Computed values

Calculations on Re2MoS3Se2Te [Cm] with rVV10 yield a bulk modulus of 47 GPa.

Calculations on ZnSiN2 (zinc silicon nitride) [P3m1] with PET-MAD-S 1.6 (machine-learned potential) yield a bulk modulus of 185 GPa.

With DFT-HSE06, we obtain for Ba2CuO2F [R-3m] a bulk modulus of 48 GPa.

In the lab, LiH (Fm-3m) shows a bulk modulus of 34.24 GPa (B1 (NaCl type)). With DFT-PBEsol, we obtain for rock-salt lithium hydride a bulk modulus of 37 GPa.

Calculations on KLiSnS2 [C2/m] with PET-MAD-S 1.6+D3(BJ) (machine-learned potential) yield a bulk modulus of 19 GPa.

Calculations on MgLaZn2Ga [I-4m2] with PET-OMat-S (machine-learned potential) yield a bulk modulus of 58 GPa.

With DFT-PBEsol, we obtain for Ba2TiCuN [P4/mmm] a bulk modulus of 49 GPa.

With SevenNet-0 (machine-learned potential), we obtain for AlIn2GaO4F4 [Cm] a bulk modulus of 107 GPa.

With SevenNet-l3i5 (machine-learned potential), we obtain for In4AlN4As [Imm2] a bulk modulus of 106 GPa.

Calculations on La3C2 [P-3m1] with DFT-PBEsol yield a bulk modulus of 38 GPa.

Calculations on LaBiInS4Cl [Cm] with MACE-MPA-0+D3(BJ) (machine-learned potential) yield a bulk modulus of 56 GPa.

Calculations on Co2NiIn2 [R3m] with DFT-PBEsol yield a bulk modulus of 130 GPa.

With rev-vdW-DF2, we obtain for YBiS2Se [P2/m] a bulk modulus of 35 GPa.

Calculations on Al4NP3 [Cm] with PET-OMat-S (machine-learned potential) yield a bulk modulus of 93 GPa.

With EAM (force field), we obtain for Zr8Pt2CuNi [I4/mmm] a bulk modulus of 118 GPa.

With PET-OMAD-S (machine-learned potential), we obtain for Na2BaSrBi2 [P-4m2] a bulk modulus of 18 GPa.

With DFT-PBEsol, we obtain for Ga2Ge2O7 [Fd-3m] a bulk modulus of 219 GPa.

Calculations on SnSi2P3 [P1] with rVV10 yield a bulk modulus of 39 GPa.

With DFT-HSE06, we obtain for Ba2Rh4Ge2AsP [Amm2] a bulk modulus of 81 GPa.

With PET-OMat-S (machine-learned potential), we obtain for In8PAs6Sb [R3m] a bulk modulus of 47 GPa.

Calculations on AgCdScSe3 [Cm] with PET-OMat-S (machine-learned potential) yield a bulk modulus of 46 GPa.

Calculations on Pt2Fe5Pd [I4/mmm] with PET-OMat-S (machine-learned potential) yield a bulk modulus of 153 GPa.

Calculations on LiSiNO [Pmmn] with DFT-PBEsol yield a bulk modulus of 171 GPa.

With DFT-r2SCAN, we obtain for RuPdSi [F-43m] a bulk modulus of 210 GPa.

With PET-OMat-S (machine-learned potential), we obtain for Pd6InSn [Fm-3m] a bulk modulus of 142 GPa.

Calculations on Hg3ZnSeTe3 [Cm] with MACE-MPA-0 (machine-learned potential) yield a bulk modulus of 37 GPa.

Calculations on BaBePH [P3m1] with DFT-PBEsol yield a bulk modulus of 64 GPa.

With Stillinger-Weber (force field), we obtain for Hg2Cd3S2Te3 [R3m] a bulk modulus of 49 GPa.

Calculations on Cs4Si2AsP3 [Cm] with DFT-HSE06 yield a bulk modulus of 17 GPa.

Calculations on Cd3Zn2Te5 [R3m] with PET-MAD-S 1.6+D3(BJ) (machine-learned potential) yield a bulk modulus of 43 GPa.

With DFT-PBEsol, we obtain for ZrSi2O6 [C2/m] a bulk modulus of 229 GPa.

With DFT-r2SCAN, we obtain for Sc4Se5S [Fdd2] a bulk modulus of 53 GPa.